First-principles data

crystal & symmetry & system & functional & remark & result \\
\hline
Al3P2As & P3m1 & - & PBE+D3 & - & elastic constant C$_{13}$ 39.60 GPa; elastic constant C$_{33}$ 159.7 GPa; elastic constant C$_{44}$ 40.20 GPa \\
Sr2HfZrO6 & Amm2 & - & PBE & - & E$_{form}$ -3.33 eV atom⁻¹ \\
MgCl2 & Fm-3m & - & PET-MAD-S 1.6+D3(BJ) (machine-learned potential) & - & energy relative to the 1T phase 351.6 meV/atom \\
AlScY$_{6}$N$_{8}$ & #12 & -1% uniaxial strain along [001] & PBEsol & - & first-shell Al bond distance (max.) 2.261 Å; mean ε$_{trans}$ 0.240 % \\
strontium hafnate & #127 & -4.5% biaxial strain in the (110) plane, other dimensions held & PET-OMAD-S (machine-learned potential) & - & E$_{strain}$ 82.95 meV/atom; average in-plane stress (tensile positive) -24.65 GPa \\
TaWSe$_{2}$Te$_{2}$ & #187 & - & PBE & - & average DOS within approximately ±0.2 eV of the Fermi level 0.510 states/eV per atom \\
SrCdF4 & R-3m & at 8 GPa & PBEsol & - & relative volume change -7.190 % \\
ZrGe & Fm-3m & - & LAK & - & V/N 21.1 Å3/atom \\
CuW & #166 & - & MACE-MPA-0 (machine-learned potential) & - & E$_{form}$ 0.41 eV atom⁻¹ \\
ordered Ta$_{0.5}$Nb$_{0.5}$C & #156 & - & PBEsol & - & E$_{form}$ -0.66 eV atom⁻¹ \\
IrNi & R-3m & - & r²SCAN & - & average DOS within approximately ±0.4 eV of the Fermi level 1.300 states/eV per atom \\
ordered HfSe$_{1.4}$Te$_{0.6}$ & #156 & +1.12% shear strain between [11-20] and [0001] & vdW-DF-cx & - & average DOS within approximately ±0.4 eV of the Fermi level 0.176 states/eV per atom \\
TlPd$_{5}$As & #123 & +2% uniaxial strain along [100], other dimensions held & PBEsol & - & calculated E$_{g}$ 0.00 eV \\
VPtSe2Te2 & Pm & - & LDA & doubtful: it includes the strain energy of another functional's geometry & E$_{form}$ -0.38 eV atom⁻¹ \\
rhombohedral Bi$_{2}$FeAlO$_{6}$ & R3, no. 146 & - & r²SCAN & not the ground state; doubtful: two programs disagree under PBEsol & electron effective mass 2.74 m0 \\
GaInAsSb & #6 & -3% biaxial strain in the (010) plane & PET-MAD-S 1.6 (machine-learned potential) & - & E$_{strain}$ 17.58 meV/atom; average in-plane stress (tensile positive) -3.365 GPa \\
AlInO$_{3}$ & #161 & - & PBE & doubtful: it includes the strain energy of another functional's geometry & E$_{form}$ -2.19 eV atom⁻¹ \\
HoRu₂Ge₂ & I4/mmm & - & PET-OMat-S (machine-learned potential) & - & E$_{form}$ -0.62 eV atom⁻¹ \\
Fe2Co4InGe & R-3m & - & PBEsol & - & net magnetization 1.34 μ_B/atom \\
ordered W$_{0.5}$Mo$_{0.5}$ & #67 & +2% biaxial strain in the (010) plane & EAM (force field) & - & E$_{strain}$ 18.77 meV/atom; average in-plane stress (tensile positive) 9.157 GPa \\
TiV2NbO8 & Cmm2 & -2% uniaxial strain along [001] & AM05 & - & average DOS within approximately ±0.4 eV of the Fermi level 0.409 states/eV per atom; spin polarization ratio near the Fermi energy 72.43 %; maximum site-projected spin moment 1.317 μB \\
sodium niobate & #161 & - & PBEsol & - & total-energy difference E − E_Cmcm -5.95 meV/atom \\
MnIr$_{2}$F$_{12}$ & #122 & - & PBE+U & - & net magnetization 0.07 μ_B/atom \\
beryllium & #194 & - & optB86b-vdW & without LO-TO splitting & highest optical phonon frequency at Γ 686 cm^-1 \\
VTiCrN$_{3}$ & #156 & - & PET-OMat-S (machine-learned potential) & - & E$_{form}$ -1.08 eV atom⁻¹ \\
ordered InAs$_{0.5}$Sb$_{0.5}$ & #9 & - & PBE & - & E$_{form}$ -0.15 eV atom⁻¹ \\
TiSSe & - & two-dimensional structure, on the lattice of SnSSe & PBE & - & CBM depth below vacuum 5.33 eV \\
SnTaO$_{4}$ & #65 & at 3 GPa & PBEsol & - & average DOS within approximately ±0.2 eV of the Fermi level 0.250 states/eV per atom \\
Sn2Ge2Se3Te & Pm & - & rev-vdW-DF2 & - & E$_{form}$ -0.28 eV atom⁻¹ \\
Nb$_{2}$S$_{5}$ & #12 & - & LDA & - & density of states at the Fermi energy 0.033 states/eV per atom \\
WTaTe$_{4}$ & - & two-dimensional structure, -2% biaxial strain in its plane & PBEsol & - & ⟨d$_{NN}$⟩ 2.729 Å; vertical distance between the top and bottom atoms 3.891 Å; smallest first-neighbour distance of tungsten 2.717 Å; first-shell W bond distance (max.) 2.728 Å \\
orthorhombic Cu$_{3}$AsS$_{4}$ & - & +1% biaxial strain in the (001) plane & PET-OMat-S (machine-learned potential) & - & E$_{strain}$ 1.799 meV/atom; average in-plane stress (tensile positive) 1.538 GPa \\